With r²SCAN, we obtain for Ba2ZnGa3Al4 in C222 a lattice parameter a of 6.375 Å, a unit-cell edge length b of 6.386 Å and a c of 11.06 Å.
With PBEsol, we obtain for Cu8In (100) in I4/mmm (film thickness 3.9 Å) (remark: doubtful) a work function Φ of 4.37 eV.
Calculations on NiRu3Co4Si3Ge in Pm with PBEsol yield a near-Fermi-level density of states (DOS, window half-width ≈ 0.4 eV) of 0.889 states/eV per atom.
Calculations on lithium replacing magnesium (Li_Mg) in MgPt3O6 in Cmmm (1 out of 4) with mBEEF yield a theoretical width of the largest electronic gap close to EF of 0.714 eV and a theoretical energy of the lowest unoccupied state relative to the highest occupied state of 0.000 eV.
With r²SCAN+SOC, we obtain for molybdenum replacing zirconium (Mo_Zr) (8-fold site) in Zr5Ge4 in P6_3/mcm (1 out of 20) a near-Fermi-level density of states (DOS, window half-width ≈ 0.4 eV) of 0.400 states/eV per atom.
Calculations on tantalum replacing titanium (Ta_Ti) in AgCrTiS4 in I2_12_12_1 (1 out of 4) with revTPSS (remark: doubtful: the moment doesn't fit the electron count, so bands are partly filled on this k-mesh) yield a total spin magnetic moment of the cell of 11.35 μ_B and a highest spin moment of any atom of 2.900 μ_B.
With r²SCAN+rVV10, we obtain for neutral hydrogen in an interstitial position (H_i) in SnPtSSe3 in P3m1 (24 atoms per supercell) a near-Fermi-level density of states (DOS, window half-width ≈ 0.4 eV) of 0.264 states/eV per atom.
Calculations on CuZnGaSe3 (010) in Cm (film thickness 4.0 Å) with HISS yield an electron affinity χ of 3.15 eV.
With LDA, we obtain for a neutral nickel vacancy (V_Ni) (6-fold site) in ScNiAl in P31m (27-atom host supercell, chemical potentials taken from the elemental phases) (remark: doubtful: it includes the strain energy of another functional's geometry) a defect formation enthalpy ΔHf of 1.42 eV.
With r²SCAN+D3(BJ)-ATM, we obtain for the (100) surface of B3N2P in I-4m2 (5.5 Å film) an electron affinity χ of 4.18 eV.
Calculations on a sheet of GaAlSe3 in Cmc21 (3 layers) with TASK yield an ionization potential (IP) of 6.38 eV.
With HSE06, we obtain for CuInSn2 in P4/mmm (remark: doubtful) an avg. Fermi velocity vF of 10.78 10⁵ m/s.